Simulation summary

optB88-vdW predicts that TiSSe (#156) has a density of states within about 0.2 eV of the Fermi energy of 0.194 states/eV per atom, an average v_F of 3.136 10⁵ m/s, an isotropic shear modulus μ (Hill approximation) of 26.32 GPa, a modulus of elasticity (Hill average) of 64.67 GPa, a C11 of 125.9 GPa and a C12 of 28.78 GPa.
optB86b-vdW gives a 2D sheet of VMoS4 a density of states within about 0.2 eV of the Fermi energy of 0.542 states/eV per atom.
rev-vdW-DF2 predicts that NiBNP (P-6m2) has a density of states within about 0.2 eV of the Fermi energy of 0.531 states/eV per atom.
GGA-PBEsol gives Mo3MnP4 (#187) (external pressure of 5 GPa) a density of states within about 0.2 eV of the Fermi energy of 0.477 states/eV per atom and a max. atomic spin moment m_s of 0.004 μ_B.
r²SCAN predicts that NbSiC2 (#186) (external pressure of 20 GPa) has a density of states within about 0.2 eV of the Fermi energy of 0.362 states/eV per atom.
r²SCAN+D3(BJ) predicts that AuTe2Cl (Cmcm) (+1% uniaxial strain along [100]) (remark: doubtful) has a density of states within about 0.2 eV of the Fermi energy of 0.077 states/eV per atom.
AM05 gives Al2Zr5C3 (#166) (under biaxial strain of +0.8% in the (11-20) plane) a density of states within about 0.2 eV of the Fermi energy of 0.309 states/eV per atom.
optB88-vdW gives TaNbC2 (P-6m2) (on the lattice of TaNbN2) a density of states within about 0.2 eV of the Fermi energy of 0.752 states/eV per atom and an average v_F of 3.835 10⁵ m/s.
r²SCAN predicts that Al2Ba3Si2 (#71) (biaxially strained by +3% in the (100) plane, cell otherwise fixed) has a density of states within about 0.2 eV of the Fermi energy of 0.384 states/eV per atom, a strain energy per atom of 14.16 meV atom⁻¹ and an average in-plane stress (σ_xx + σ_yy)/2 (tensile > 0) of 2.314 GPa.
PBEsol+D3(BJ) predicts that In2GaP2Bi (#156) (under biaxial strain of -1.5% in the (0001) plane) has a density of states within about 0.2 eV of the Fermi energy of 0.044 states/eV per atom.
GGA-PBEsol gives a 2D sheet of VS2 (vanadium disulfide) a density of states within about 0.2 eV of the Fermi energy of 0.629 states/eV per atom, a spin polarization near E_F of -15.29 %, an average in-plane Young's modulus Y_2D of 97.11 N/m and a max. atomic spin moment m_s of 0.559 μ_B.
WC gives B2 AlNi (Pm-3m) (+3% biaxial strain in the (111) plane) a density of states within about 0.2 eV of the Fermi energy of 0.442 states/eV per atom and an average v_F of 7.038 10⁵ m/s.
r²SCAN gives MoSiC2 (P63mc) (+2% biaxial strain in the (10-10) plane) a density of states within about 0.2 eV of the Fermi energy of 0.340 states/eV per atom.
GGA-PBE gives Ba2FeTaO6 (barium iron tantalate) (#123) (under biaxial strain of +1.5% in the (001) plane) (remark: not the ground state) a density of states within about 0.2 eV of the Fermi energy of 0.240 states/eV per atom, a spin polarization near E_F of -54.92 %, a max. atomic spin moment m_s of 3.612 μ_B, a strain energy per atom of 5.162 meV atom⁻¹ and an average in-plane stress (σ_xx + σ_yy)/2 (tensile > 0) of 4.058 GPa.
TPSS gives Zn3Cu3P4 (#215) a density of states within about 0.2 eV of the Fermi energy of 0.405 states/eV per atom.
GGA-PBEsol predicts that PdRuSc (#74) has a density of states within about 0.2 eV of the Fermi energy of 0.768 states/eV per atom.